Simulation summary

When FH₅K₂Si (I4mm, no. 107) is calculated with r²SCAN shifted to the HSE06 gap, the onset of direct absorption at 1 per μm is 5.07 eV, the calculated onset above band gap is 1.14 eV, the onset of direct absorption at 10 per μm is 5.66 eV, the direct absorption at 589 nm is 0.00 per μm and the efficiency of an ideal solar cell 0.5 μm thick by direct absorption is 0.0 %.

We ran r²SCAN+U+rVV10 shifted to the HSE06 gap on NiCl₂·4H₂O (P2₁/c, no. 14) and found that its onset of direct absorption at 1 per μm is 5.60 eV, its calculated onset above band gap is 0.01 eV, its onset of direct absorption at 10 per μm is 5.64 eV, its direct absorption at 589 nm is 0.00 per μm and its efficiency of an ideal solar cell 0.5 μm thick by direct absorption is 0.0 %.

We ran r²SCAN shifted to the HSE06 gap on cesium tetrafluoroantimonate(III) (Pbam, no. 55) and found that its onset of direct absorption at 1 per μm is 5.85 eV, its calculated onset above band gap is 0.01 eV, its onset of direct absorption at 10 per μm is 5.86 eV, its direct absorption at 589 nm is 0.00 per μm and its efficiency of an ideal solar cell 0.5 μm thick by direct absorption is 0.0 %.

When Fe₂O₅Sr₂ (Ima2, no. 46) is calculated with r²SCAN+U shifted to the HSE06 gap, the onset of direct absorption at 1 per μm is 3.58 eV, the calculated onset above band gap is 0.32 eV, the onset of direct absorption at 10 per μm is 4.10 eV, the direct absorption at 589 nm is 0.00 per μm and the efficiency of an ideal solar cell 0.5 μm thick by direct absorption is 1.1 %.

When Cl₆InKSn (P312, no. 149) is calculated with r²SCAN+rVV10 shifted to the HSE06 gap, the onset of direct absorption at 1 per μm is 4.03 eV, the calculated onset above band gap is 0.38 eV, the onset of direct absorption at 10 per μm is 4.83 eV, the direct absorption at 589 nm is 0.00 per μm and the efficiency of an ideal solar cell 0.5 μm thick by direct absorption is 0.0 %.

When BeGdRbS₃ (Cmcm, no. 63) is calculated with r²SCAN+rVV10 shifted to the HSE06 gap, the onset of direct absorption at 1 per μm is 3.66 eV, the calculated onset above band gap is 0.14 eV, the onset of direct absorption at 10 per μm is 4.05 eV, the direct absorption at 589 nm is 0.00 per μm and the efficiency of an ideal solar cell 0.5 μm thick by direct absorption is 0.7 %.

When Br₆KTbTl₂ (R3, no. 146) is calculated with r²SCAN+rVV10 shifted to the HSE06 gap (remark: 4f levels left out), the onset of direct absorption at 1 per μm is 4.94 eV, the calculated onset above band gap is 0.05 eV, the onset of direct absorption at 10 per μm is 5.03 eV, the direct absorption at 589 nm is 0.00 per μm and the efficiency of an ideal solar cell 0.5 μm thick by direct absorption is 0.0 %.

When CuF₆Fe (R-3, no. 148) is calculated with r²SCAN+U shifted to the HSE06 gap, the onset of direct absorption at 1 per μm is 3.22 eV, the calculated onset above band gap is 0.16 eV, the onset of direct absorption at 10 per μm is 3.27 eV, the direct absorption at 589 nm is 0.00 per μm and the efficiency of an ideal solar cell 0.5 μm thick by direct absorption is 2.6 %.

We ran r²SCAN+U shifted to the HSE06 gap on Br₆CeKRb₂ (P2₁/c, no. 14) and found that its onset of direct absorption at 1 per μm is 6.29 eV, its calculated onset above band gap is 1.44 eV, its onset of direct absorption at 10 per μm is 6.45 eV, its direct absorption at 589 nm is 0.00 per μm and its efficiency of an ideal solar cell 0.5 μm thick by direct absorption is 0.0 %.

We ran r²SCAN+rVV10 shifted to the HSE06 gap on ClErH₂O₂ (P2₁/m, no. 11) (remark: 4f levels left out) and found that its onset of direct absorption at 1 per μm is 7.02 eV, its calculated onset above band gap is 0.77 eV, its onset of direct absorption at 10 per μm is 7.36 eV, its direct absorption at 589 nm is 0.00 per μm and its efficiency of an ideal solar cell 0.5 μm thick by direct absorption is 0.0 %.

When DyNaNiO₆W (P2₁, no. 4) is calculated with r²SCAN+U shifted to the HSE06 gap (remark: 4f levels left out), the onset of direct absorption at 1 per μm is 4.45 eV, the calculated onset above band gap is 0.08 eV, the onset of direct absorption at 10 per μm is 4.70 eV, the direct absorption at 589 nm is 0.00 per μm and the efficiency of an ideal solar cell 0.5 μm thick by direct absorption is 0.0 %.

We ran r²SCAN shifted to the HSE06 gap on AgF₅Ti (C2/c, no. 15) and found that its onset of direct absorption at 1 per μm is 3.52 eV, its calculated onset above band gap is 0.11 eV, its onset of direct absorption at 10 per μm is 3.63 eV, its direct absorption at 589 nm is 0.00 per μm and its efficiency of an ideal solar cell 0.5 μm thick by direct absorption is 1.2 %.